{"formula": "amorphous InGaZnO₄", "case": "O atom (neighbours Ga at 1.83 Å (which has 4 O), Zn at 1.89 Å (4 O), Zn at 2.20 Å (4 O), In at 2.30 Å (6 O); 2.82 Å from the defect) at an O vacancy holding two H (charge +1; as two H on metals; the missing O was bonded to 1 Ga and 2 Zn; nearest metals Zn at 1.7 Å, Zn at 2.6 Å, Ga at 3.5 Å, Zn at 3.5 Å and Zn at 3.5 Å)", "xc": "HSE06 on r2SCAN geometries", "remark": "a learned potential made the glass; this form is never the stable one in HSE06", "isotropic component of the ¹⁷O hyperfine tensor [MHz]": -19.9, "¹⁷O hyperfine principal value (smallest in magnitude) [MHz]": -13.4, "¹⁷O HFC tensor principal value of intermediate magnitude [MHz]": -13.5, "largest-magnitude principal component of the oxygen-17 hyperfine interaction [MHz]": -32.7}
{"formula": "a-GaZnO (Ga:Zn = 1:1)", "case": "O atom (neighbours Ga at 1.79 Å (which has 3 O), Zn at 1.89 Å (4 O), Zn at 1.91 Å (5 O); 2.78 Å from the defect) at an O vacancy (charge +1; the missing O was bonded to 2 Ga and 1 Zn; nearest metals Ga at 1.7 Å, Ga at 1.9 Å, Zn at 2.6 Å, Zn at 2.8 Å and Ga at 3.3 Å)", "xc": "LAK on r2SCAN geometries", "remark": "not checked against measurements; a learned potential made the glass; it may ionize in a larger cell; this form is never the stable one in HSE06", "isotropic component of the ¹⁷O hyperfine tensor [MHz]": -46.0, "¹⁷O hyperfine principal value (smallest in magnitude) [MHz]": -36.6, "¹⁷O HFC tensor principal value of intermediate magnitude [MHz]": -36.7, "largest-magnitude principal component of the oxygen-17 hyperfine interaction [MHz]": -64.6}
{"formula": "amorphous In-Ga oxide (In:Ga = 1:1)", "case": "O atom (neighbours In at 2.17 Å (which has 5 O), In at 2.20 Å (5 O), In at 2.31 Å (7 O), In at 2.33 Å (6 O); 3.06 Å from the defect) at an O vacancy (charge +1; the missing O was bonded to 3 In and 1 Ga; nearest metals In at 2.1 Å, In at 2.2 Å, In at 2.5 Å, Ga at 3.2 Å and Ga at 3.2 Å)", "xc": "DFT (r2SCAN)", "remark": "not checked against measurements; a learned potential made the glass; this form is never the stable one in HSE06", "isotropic component of the ¹⁷O hyperfine tensor [MHz]": -49.4, "¹⁷O hyperfine principal value (smallest in magnitude) [MHz]": -42.3, "¹⁷O HFC tensor principal value of intermediate magnitude [MHz]": -43.1, "largest-magnitude principal component of the oxygen-17 hyperfine interaction [MHz]": -62.9}
{"formula": "amorphous InGaZnO_x (In/Ga/Zn molar ratio 1/1/4)", "case": "O atom (neighbours Ga at 1.87 Å (which has 4 O), Zn at 1.89 Å (4 O), Zn at 1.96 Å (3 O); 2.84 Å from the defect) at an O vacancy (charge +1; the missing O was bonded to 1 In and 2 Zn; nearest metals Zn at 1.8 Å, In at 1.9 Å, Zn at 1.9 Å, Zn at 2.9 Å and In at 3.0 Å)", "xc": "HSE06 on r2SCAN geometries", "remark": "not checked against measurements; a learned potential made the glass; this form is never the stable one in HSE06", "isotropic component of the ¹⁷O hyperfine tensor [MHz]": -26.3, "¹⁷O hyperfine principal value (smallest in magnitude) [MHz]": -14.3, "¹⁷O HFC tensor principal value of intermediate magnitude [MHz]": -14.5, "largest-magnitude principal component of the oxygen-17 hyperfine interaction [MHz]": -50.0}
{"formula": "amorphous InGaZnO_x (In/Ga/Zn molar ratio 1/4/1)", "case": "O atom (neighbours Ga at 1.86 Å (which has 3 O), Ga at 1.90 Å (5 O), Ga at 1.90 Å (4 O); 2.12 Å from the defect) at an O vacancy (charge +1; the missing O was bonded to 3 Ga; nearest metals Ga at 1.6 Å, Ga at 1.8 Å, Ga at 2.4 Å, Ga at 3.6 Å and Ga at 3.7 Å)", "xc": "LAK on r2SCAN geometries", "remark": "not checked against measurements; a learned potential made the glass; this form is never the stable one in HSE06", "isotropic component of the ¹⁷O hyperfine tensor [MHz]": -72.3, "¹⁷O hyperfine principal value (smallest in magnitude) [MHz]": -61.3, "¹⁷O HFC tensor principal value of intermediate magnitude [MHz]": -61.7, "largest-magnitude principal component of the oxygen-17 hyperfine interaction [MHz]": -94.0}
{"formula": "amorphous InGaZnO_x (In/Ga/Zn molar ratio 4/2/3)", "case": "O atom (neighbours Ga at 1.83 Å (which has 3 O), Zn at 2.17 Å (4 O), In at 2.21 Å (5 O), In at 2.22 Å (6 O); 3.08 Å from the defect) at an O vacancy (charge +1; the missing O was bonded to 1 In, 1 Ga and 2 Zn; nearest metals Ga at 1.7 Å, Zn at 2.1 Å, Zn at 2.2 Å, In at 2.4 Å and Zn at 3.5 Å)", "xc": "LAK on r2SCAN geometries", "remark": "not checked against measurements; a learned potential made the glass; this form is never the stable one in HSE06", "isotropic component of the ¹⁷O hyperfine tensor [MHz]": -32.2, "¹⁷O hyperfine principal value (smallest in magnitude) [MHz]": -21.0, "¹⁷O HFC tensor principal value of intermediate magnitude [MHz]": -21.2, "largest-magnitude principal component of the oxygen-17 hyperfine interaction [MHz]": -54.4}
{"formula": "amorphous In-Ga-Zn oxide (In:Ga:Zn = 2:1:1)", "case": "O atom (neighbours Zn at 1.99 Å (which has 4 O), In at 2.13 Å (4 O), In at 2.26 Å (6 O), In at 2.38 Å (5 O); 2.69 Å from the defect) at interstitial H (charge 0; as H on metal; nearest metals In at 1.9 Å, Ga at 2.5 Å, In at 3.0 Å, Zn at 3.2 Å and In at 3.3 Å)", "xc": "HSE06 on r2SCAN geometries", "remark": "a learned potential made the glass; the structure isn't a minimum in HSE06; this form is never the stable one in HSE06", "isotropic component of the ¹⁷O hyperfine tensor [MHz]": -16.5, "¹⁷O hyperfine principal value (smallest in magnitude) [MHz]": 18.1, "¹⁷O HFC tensor principal value of intermediate magnitude [MHz]": 18.3, "largest-magnitude principal component of the oxygen-17 hyperfine interaction [MHz]": -86.0}
{"formula": "amorphous In-Ga-Zn oxide (In:Ga:Zn = 1:2:1)", "case": "O atom (neighbours Ga at 1.81 Å (which has 3 O), In at 2.09 Å (6 O), In at 2.09 Å (5 O); 2.91 Å from the defect) at an O vacancy (charge +1; the missing O was bonded to 1 In, 1 Ga and 1 Zn; nearest metals Ga at 1.9 Å, In at 2.1 Å, Zn at 2.1 Å, Zn at 3.4 Å and Ga at 3.5 Å)", "xc": "DFT (r2SCAN)", "remark": "not checked against measurements; a learned potential made the glass; this form is never the stable one in HSE06", "isotropic component of the ¹⁷O hyperfine tensor [MHz]": -29.8, "¹⁷O hyperfine principal value (smallest in magnitude) [MHz]": -22.3, "¹⁷O HFC tensor principal value of intermediate magnitude [MHz]": -22.5, "largest-magnitude principal component of the oxygen-17 hyperfine interaction [MHz]": -44.7}
{"formula": "amorphous InGaZnO_x (In/Ga/Zn molar ratio 1/3/6)", "case": "O atom (neighbours Zn at 1.94 Å (which has 4 O), Zn at 2.00 Å (4 O), Zn at 2.02 Å (4 O), Zn at 2.15 Å (5 O); 2.38 Å from the defect) with the most spin in its sphere at interstitial H (charge 0; as H on metal; nearest metals Zn at 1.7 Å, Zn at 1.7 Å, Zn at 2.6 Å, Zn at 3.3 Å and Ga at 3.4 Å)", "xc": "HSE06 on r2SCAN geometries", "remark": "a learned potential made the glass; the structure isn't a minimum in HSE06; this form is never the stable one in HSE06", "isotropic component of the ¹⁷O hyperfine tensor [MHz]": -32.0, "¹⁷O hyperfine principal value (smallest in magnitude) [MHz]": 33.0, "¹⁷O HFC tensor principal value of intermediate magnitude [MHz]": 33.0, "largest-magnitude principal component of the oxygen-17 hyperfine interaction [MHz]": -162}
{"formula": "amorphous Ga-Zn oxide (Ga:Zn = 1:2)", "case": "O atom (neighbours Zn at 1.90 Å (which has 3 O), Zn at 1.97 Å (4 O), Zn at 2.01 Å (4 O), Zn at 2.04 Å (3 O); 2.48 Å from the defect) at an O vacancy (charge +1; the missing O was bonded to 4 Zn; nearest metals Zn at 1.7 Å, Zn at 1.7 Å, Zn at 2.2 Å, Zn at 3.2 Å and Zn at 3.3 Å)", "xc": "HSE06 on r2SCAN geometries", "remark": "not checked against measurements; a learned potential made the glass; the structure isn't a minimum in HSE06; this form is never the stable one in HSE06", "isotropic component of the ¹⁷O hyperfine tensor [MHz]": -38.0, "¹⁷O hyperfine principal value (smallest in magnitude) [MHz]": -28.1, "¹⁷O HFC tensor principal value of intermediate magnitude [MHz]": -28.5, "largest-magnitude principal component of the oxygen-17 hyperfine interaction [MHz]": -57.4}
{"formula": "amorphous In-Ga oxide (In:Ga = 2:1)", "case": "O atom (neighbours In at 2.08 Å (which has 4 O), In at 2.09 Å (6 O), Ga at 2.21 Å (6 O), In at 2.60 Å (7 O); 3.53 Å from the defect) at an O vacancy (charge +1; the missing O was bonded to 2 In and 2 Ga; nearest metals In at 1.8 Å, Ga at 2.0 Å, In at 2.3 Å, Ga at 2.8 Å and Ga at 3.4 Å)", "xc": "DFT (r2SCAN)", "remark": "not checked against measurements; a learned potential made the glass; it may ionize in a larger cell; this form is never the stable one in HSE06", "isotropic component of the ¹⁷O hyperfine tensor [MHz]": -18.6, "¹⁷O hyperfine principal value (smallest in magnitude) [MHz]": -10.4, "¹⁷O HFC tensor principal value of intermediate magnitude [MHz]": -10.7, "largest-magnitude principal component of the oxygen-17 hyperfine interaction [MHz]": -34.5}
{"formula": "a-GaZnO (Ga:Zn = 5:1)", "case": "O atom (neighbours Ga at 1.90 Å (which has 3 O), Ga at 1.91 Å (5 O), Ga at 1.97 Å (5 O); 3.41 Å from the defect) at an O vacancy (charge +1; the missing O was bonded to 3 Ga; nearest metals Ga at 1.9 Å, Ga at 2.1 Å, Ga at 2.4 Å, Ga at 2.4 Å and Ga at 3.2 Å)", "xc": "HSE06 on r2SCAN geometries", "remark": "not checked against measurements; a learned potential made the glass; this form is never the stable one in HSE06", "isotropic component of the ¹⁷O hyperfine tensor [MHz]": -63.1, "¹⁷O hyperfine principal value (smallest in magnitude) [MHz]": -50.6, "¹⁷O HFC tensor principal value of intermediate magnitude [MHz]": -50.8, "largest-magnitude principal component of the oxygen-17 hyperfine interaction [MHz]": -87.9}
{"formula": "amorphous InGaZnO_x (In/Ga/Zn molar ratio 2/1/3)", "case": "O atom (neighbours Zn at 1.92 Å (which has 4 O), In at 2.03 Å (4 O), In at 2.09 Å (6 O); 3.18 Å from the defect) at an O vacancy (charge +1; the missing O was bonded to 1 In and 2 Zn; nearest metals Zn at 1.6 Å, In at 2.0 Å, Zn at 2.5 Å, Zn at 3.3 Å and Zn at 3.4 Å)", "xc": "DFT (r2SCAN)", "remark": "not checked against measurements; a learned potential made the glass; the structure isn't a minimum in HSE06; it may ionize in a larger cell; this form is never the stable one in HSE06", "isotropic component of the ¹⁷O hyperfine tensor [MHz]": -52.1, "¹⁷O hyperfine principal value (smallest in magnitude) [MHz]": -38.4, "¹⁷O HFC tensor principal value of intermediate magnitude [MHz]": -38.9, "largest-magnitude principal component of the oxygen-17 hyperfine interaction [MHz]": -79.1}
{"formula": "amorphous Ga-Zn oxide (Ga:Zn = 2:1)", "case": "O atom (neighbours Ga at 1.80 Å (which has 3 O), Ga at 1.87 Å (4 O), Ga at 2.05 Å (5 O); 5.49 Å from the defect) at an O vacancy holding one H (charge 0; as H on metal; the missing O was bonded to 2 Ga and 1 Zn; nearest metals Zn at 1.6 Å, Ga at 1.9 Å, Ga at 2.2 Å, Zn at 3.3 Å and Zn at 3.6 Å)", "xc": "LAK on r2SCAN geometries", "remark": "not checked against measurements; a learned potential made the glass; this form is never the stable one in HSE06", "isotropic component of the ¹⁷O hyperfine tensor [MHz]": -41.1, "¹⁷O hyperfine principal value (smallest in magnitude) [MHz]": -28.8, "¹⁷O HFC tensor principal value of intermediate magnitude [MHz]": -28.9, "largest-magnitude principal component of the oxygen-17 hyperfine interaction [MHz]": -65.5}
{"formula": "a-InZnO (In:Zn = 1:3)", "case": "O atom (neighbours Zn at 1.94 Å (which has 4 O), Zn at 2.05 Å (4 O), Zn at 2.07 Å (4 O), In at 2.30 Å (5 O); 2.68 Å from the defect) at an O vacancy (charge +1; the missing O was bonded to 2 In and 2 Zn; nearest metals Zn at 1.8 Å, Zn at 2.3 Å, In at 2.4 Å, In at 2.6 Å and Zn at 2.8 Å)", "xc": "HSE06 on r2SCAN geometries", "remark": "not checked against measurements; a learned potential made the glass; it may ionize in a larger cell; this form is never the stable one in HSE06", "isotropic component of the ¹⁷O hyperfine tensor [MHz]": -78.0, "¹⁷O hyperfine principal value (smallest in magnitude) [MHz]": -72.1, "¹⁷O HFC tensor principal value of intermediate magnitude [MHz]": -72.4, "largest-magnitude principal component of the oxygen-17 hyperfine interaction [MHz]": -89.4}
{"formula": "amorphous In-Ga-Zn oxide (In:Ga:Zn = 2:1:2)", "case": "O atom (neighbours Ga at 1.86 Å (which has 4 O), Zn at 2.11 Å (4 O), Zn at 2.30 Å (5 O), In at 2.39 Å (6 O); 2.46 Å from the defect) at interstitial H (charge 0; as H on metal; nearest metals Zn at 1.7 Å, Ga at 2.0 Å, In at 2.9 Å, In at 3.0 Å and Ga at 3.2 Å)", "xc": "LAK on r2SCAN geometries", "remark": "a learned potential made the glass; the structure isn't a minimum in HSE06; this form is never the stable one in HSE06", "isotropic component of the ¹⁷O hyperfine tensor [MHz]": -43.8, "¹⁷O hyperfine principal value (smallest in magnitude) [MHz]": -17.8, "¹⁷O HFC tensor principal value of intermediate magnitude [MHz]": -18.4, "largest-magnitude principal component of the oxygen-17 hyperfine interaction [MHz]": -95.1}